Within HSE, Y₂SiS [R3̄m] (remark: without LO-TO splitting) is found to have a highest zone-center phonon of 333 cm⁻¹.

Within EAM (force field), CoNiAg [Imm2] (lattice fixed to that of CoNiCu) (remark: without LO-TO splitting) is found to have a highest zone-center phonon of 304 cm⁻¹.

Within SevenNet-0 (machine-learned potential), ScTi₂PtN [I4/mcm] (remark: without LO-TO splitting) is found to have a highest zone-center phonon of 412 cm⁻¹.

InGa3N4 [R3m] was studied in GGA-PBEsol (remark: without LO-TO splitting), where its highest zone-center phonon equals 710 cm⁻¹.